crystal & space group & system & theory & remark & result \\
\hline
Au2TiAl & Fm-3m & r2SCAN structure & PBEsol + Boltzmann transport with a constant mean free path & the same calculation in r2SCAN missed its lab check; the lattice has imaginary phonons at 295 K in one or more functionals & ordinary Hall coefficient for ωcτ ≪ 1 at 295 K (RH < 0 for electrons) -4.22 ×10⁻¹⁰ m³/C \\
metal-insulator-metal structure with Pt(111) electrodes and an amorphous SiO2 dielectric & - & O atom (bonded to 1 Si at 1.62 Å and 2 Pt at 2.15 to 2.23 Å; 1.7 Å into the amorphous SiO2 from the electrode's outer plane) in a stack & PBEsol ΔSCF on r2SCAN geometries & atoms' shifts narrowly missed their lab check; one small model of the interface; the stack has a lower, rebuilt form; the shift's zero is unsure by a few tenths of an eV & ΔBE(O 1s) vs. the mean in amorphous SiO2 at 3–5.5 Å from the metal -2.02 eV; initial-state shift of the oxygen 1s binding energy from its average in the amorphous SiO2 at distances of 3 to 5.5 Å from the metal 0.44 eV; screening contribution to the O 1s binding energy shift relative to the average at 3–5.5 Å from the metal in amorphous SiO2 -2.46 eV \\
the gas-phase reaction CoF2 → CoF + F & - & - & ωB97M(2)//PBE0-D3(BJ) & - & ΔH_298K of reaction 517.0 kJ/mol \\
P-for-Ti substitution at the (011) twin boundary of C54-TiSi2 & - & solute density 0.88 per nm², axis labels chosen so that a < b < c & RPBE & not checked against measurements & ΔE_seg, most stable site, referenced to the like site in bulk TiSi2 (negative for binding) -0.75 eV \\
a-SiO2 surface, OH coverage 4.1 nm⁻² & - & etch step (*O)3Si(OH) + HF(g) + MeOH(g) → (*O)3SiF + CH3OH(g) + H2O(g) (HF replacing OH, with MeOH as the proton's relay), starting geometry around one Si atom: Si-O bonds of 1.59, 1.61, 1.64 and 1.65 Å, in a cell of 1.45 nm² & HSE06-D3(BJ)//r2SCAN+rVV10 & not checked against measurements; one patch of a glass that a learned potential made; one site of one small amorphous model; the surface is metastable, as it has a lower form & pre-reaction coadsorption energy of both molecules, negative when bound -1.42 eV; reaction energy from the separated reactants to the separated products -0.04 eV; overall reaction energy at the most favorable site found, separated reactants to separated products -0.24 eV; ΔE_rxn (separated reactants → adsorbed products, before desorption) -0.87 eV \\
bare Cu(111) surface & - & bis(ethylcyclopentadienyl)ruthenium adsorbed on a full inhibitor layer of acetic acid (bound by AcOH → C2H3O2* + ½ H2; 6.7 per nm²), in-plane cell area 1.48 nm², pressure of the gas 10 Pa & transition-state theory on rev-vdW-DF2//r2SCAN+rVV10 & not checked against measurements; with estimated vibrations & log10 of the equilibrium site occupancy (fraction of sites) by the intact molecule at 250 °C, neglecting reactions -11.4 \\
H3PO4-mediated Si–O bond hydrolysis in Si(OH)3–OSi(OH)3 (SiO2 cluster model) in water & - & with 3 extra explicit water molecules and 1 M etchant, via an associative route other than the lowest route identified & ωB97M-V/C-PCM//B3LYP-D4 & this method missed its lab check & Gibbs free energy barrier at 25 °C (largest rise from the reactants or any preceding minimum) 98.5 kJ/mol \\
GaN (wurtzite), Lu content 33.3% of cation sites & - & (0001)-oriented film at +1% biaxial strain, single Ga32Lu16N48 special quasirandom structure & r²SCAN & the same calculation in r2SCAN+rVV10 missed its lab check & high-frequency relative permittivity ε∞ perpendicular to c 5.83; extraordinary component of the high-frequency dielectric tensor, E ∥ c 5.95 \\
clean Si(100)-p(2×2) with buckled dimers & - & reaction PH3 → PH2* + H*, A = 1.18 nm² per cell & r2SCAN+rVV10 & - & dTS(P–Si) of the bond formed in the reaction 2.26 Å; dTS(H–Si) of the bond formed in the reaction 1.87 Å; P–H separation at the saddle point for the bond that breaks 1.72 Å; lower bound for the imaginary normal-mode frequency of the first-order saddle point 933 cm^-1; zero-point energy of the transition state less that of the separated reactants -0.03 eV \\
beta-Si3N4 & P63/m & O on N's site next to a vacancy of N, charge -1, spin 1/2, on the N site with 3 Si at a mean 1.73 Å and the N site with 3 Si at a mean 1.74 Å, about Cs symmetry, nucleus: N with 3 Si at 1.68 to 1.73 Å, 3.23 Å from the atom with the most spin, mean of 2 alike & PBEsol on HSE06 geometries & - & isotropic part of the nitrogen-14 hyperfine tensor 1.93 MHz; nitrogen-14 anisotropic hyperfine parameter (A∥ − a)/2 0.24 MHz; ¹⁴N quadrupole coupling constant e²qQ/h -1.68 MHz; spin density integrated over the atom's Voronoi cell 0.005 electrons \\
monoclinic InGaZnO4 & P2/m & (Zn_Ga–Si_Ga) defect complex, Ga and Zn ordered in rows, charge 0, C1 symmetry, local vibrational mode: the 2nd highest of 4 & RPBE at r2SCAN's lattice & its lab check passed, but had no case like this & harmonic wavenumber 855 cm^-1 \\
gaseous FeI(CO)4 & - & name: tetracarbonyliodoiron & PBE0-D3(BJ)//ωB97X-D3(BJ) & not checked against measurements; the double hybrid and the other functionals disagree & electron affinity E(optimized neutral) − E(optimized anion) 2.59 eV \\